Simulation summary

(101) face of alpha-cristobalite SiO2 carrying 4.9 hydroxyls per square nanometre as single silanols, C atom (in C8H23OSb2Si2; bonded to 3 H and C) of the adsorbed product of the step O-Sb(OEt)2* + Sb(SiMe3)3 → O-Sb(OEt)(Sb(SiMe3)2)* + SiMe3(OEt) (earlier: Sb(OEt)3 binds at O-H and loses OEt as EtOH), coverage 0.61 per nm² by r2SCAN ΔSCF on r2SCAN+rVV10 geometries (remark: not checked against measurements; the product may have lower forms; less sure, as electrons probably drifted into a level that the hole pulls down) -> core-level C 1s binding-energy shift (relative to C bonded to 3 H and C in gaseous Sb(OEt)3) -0.17 eV, final-state (screening) part of the C 1s shift (relative to C bonded to 3 H and C in gaseous Sb(OEt)3) -0.79 eV